Calculations on the band of the antisymmetric N-H stretch of NH2 bonded to Hf and Si (one mode per cell) at the reacting site after the step N-H* + HfCl4 → N-HfCl3* + HCl on (101) surface of α-cristobalite SiO2 with 4.9 NH2 groups per nm² (1.6 nm² supercell) with GGA-PBEsol (remark: such values missed their lab check in r2SCAN+rVV10; one of several forms of this termination; the product may have lower forms) yield a harmonic wavenumber of 3390 cm-1. With B2GP-PLYP-D3(BJ)//ωB97X-D3(BJ), we obtain for dissociative ionization of gaseous MnI(CO)2 into Mn(CO)2 + I⁺ + 2 e⁻ by electron impact (remark: not checked against measurements; includes a large, rough spin-orbit shift; spin-contaminated) a thermochemical threshold energy at 0 K of 12.99 eV.